1. PbNiBiF (space group P4/nmm): PBEsol atomic volume 20 Å^3/atom
2. LaScAl2O6 (space group P4/mmm, no. 123), at a pressure of 6 GPa: CHGNet 0.3.0 (machine-learned potential) atomic volume 10 Å^3/atom
3. InPd4BiSb2 (space group P1, no. 1): LDA (remark: doubtful: it includes the strain energy of another functional's geometry) E − E(Imm2 ordering) -7.652 meV atom⁻¹
4. Sc5AsS4 (space group Immm, no. 71): r2SCAN+SOC atomic volume 18 Å^3/atom
5. Hf3B2 (space group P4/mbm): PBEsol atomic volume 14 Å^3/atom
6. Cu3NbS3Se (space group R3m, no. 160): PBEsol atomic volume 20 Å^3/atom
7. YInCu2O2Se2 (space group P4mm): MACE-MPA-0 (machine-learned potential) lowest zone-center optical phonon frequency (negative if imaginary) -36.11 cm-1
8. Cu2MnGeS4 (space group I-42m, no. 121): r2SCAN magnetic moment 0.6 μ_B/atom
9. C12H8N2O4 (space group P-1, no. 2): rVV10 bulk modulus 29 GPa
10. ScWN3 (space group R3c): PBEsol static dielectric constant κ 84
11. MgSn3O4 (space group I4mm, no. 107): SevenNet-0+D3(BJ) (machine-learned potential) ΔHf -1.6 eV atom⁻¹
12. TaTi2Se6 (space group C2/m, no. 12), (001) plane strained biaxially by -2.4%: r2SCAN+D3(BJ) electronic density of states near the Fermi level (within about 0.2 eV) 0.404 states/eV per atom, E_strain 6.371 meV atom⁻¹, half-trace of the in-plane stress tensor (compression negative) -1.832 GPa